{"compound": "AlInGaBSb4", "space_group": "Pm", "method": "PET-MAD-S 1.6 (machine-learned potential)", "mean atomic volume [A^3/atom]": 27.3}
{"compound": "TiCoNiAl", "space_group": "Pmmm", "method": "r2SCAN", "lattice parameter a [Å]": 2.847, "unit-cell edge length b [Å]": 4.092, "lattice constant c [Å]": 4.221, "density [g/cc]": 6.500, "avg. NN distance rNN [Å]": 2.493}
{"compound": "YHfRuAg", "space_group": "P4mm", "method": "PBEsol", "remark": "without LO-TO splitting", "top zone-centre optical mode [cm^-1]": 181}
{"compound": "rhombohedral Bi2Te3", "space_group": "R-3m", "system": "at 3 GPa", "method": "PBEsol+D3(BJ)", "theoretical Eg (direct) [eV]": 0.280, "experiment": "Bi2Te3 (R-3m) at ambient pressure: smallest direct gap = 0.18 eV"}
{"compound": "Ba2AuBi", "space_group": "Fm-3m", "method": "r²SCAN+SOC", "formation energy from the elements [eV atom⁻¹]": -1.01}
{"compound": "ordered Sr0.75Ca1.25NF", "space_group": "Cm", "method": "r²SCAN+D3(BJ)-ATM", "effective mass of electrons [m_0]": 0.41}
{"compound": "Mo2Al3", "space_group": "C2/m", "method": "SevenNet-l3i5 (machine-learned potential)", "remark": "doubtful: it relaxed to a cell whose proportions differ from the given one's by over 8%", "mean atomic volume [A^3/atom]": 15.6}
{"compound": "Sn2PtTe6", "space_group": "P-3m1", "method": "SCAN+rVV10", "mean atomic volume [A^3/atom]": 28.6}